Calculated properties

We ran DFT-HSE06 on the (100) surface of Au2In2Bi (Cmc21) (6.4 Å film) and found that its work function Φ is 4.22 eV.

When Te-site As (site 1 of 3) in Sc4STe5 (P-1) (1 in 15) is calculated with PET-OMat-S (machine-learned potential), the substitution energy E_sub is 0.71 eV.

When Br substituting for Cl in Rb2NbCl6 (Fm-3m) (1 in 24) is calculated with SOGGA, the electronic density of states near the Fermi level (within about 0.4 eV) is 0.791 states/eV per atom.

We ran B1WC on CdHg2C3N6 (C2/m) (remark: doubtful: it includes the strain energy of another functional's geometry) and found that its formation energy referenced to the R-3m phases of CdCN2 and HgCN2 is -0.235 meV per atom.